Computed values

compacted amorphous SiO2, reaction Si-O + H2 → Si-H + H-O of one molecule with one Si-O bond, one 1.61 Å bond taken as typical, in a 142° Si–O–Si linkage with 4 O on the attacked Si and 2 Si on the leaving-group O, once the product has formed by r²SCAN+rVV10 (remark: the glass is a bond-switching model) -> q_Bader(attacked Si) 3.12 e, leaving O Bader charge -1.47 e, q_Bader(attacking H of the molecule) -0.65 e, AIM charge on the hydrogen atom being transferred 0.66 e
a-SiC:H with 42 at.% H (modeled as Si40C44H60), reaction Si-C + H2S → Si-SH + H-C of one molecule with one Si-C bond, at one 1.86 Å bond picked as typical, with the attacked Si bonded to 1 H and 3 C, and the leaving C to 4 Si at angles of 95°, 104° and 109° to the bond, at the transition state by r²SCAN+rVV10 (remark: the glass is a bond-switching model) -> q_Bader(attacked Si) 2.66 e, leaving C Bader charge -2.40 e, q_Bader(S of the molecule) -0.35 e, AIM charge on the hydrogen atom being transferred 0.19 e
Zn2SiO4 glass, reaction Si-O + H2 → Si-H + H-O of one molecule with one Si-O bond, at one 1.68 Å bond picked as typical, with the attacked Si bonded to 4 O, and the leaving O to 1 Si and 3 Zn at angles of 87°, 108° and 108° to the bond, before the molecule comes by r²SCAN+rVV10 (remark: a learned potential made the glass) -> q_Bader(attacked Si) 3.21 e, leaving O Bader charge -1.45 e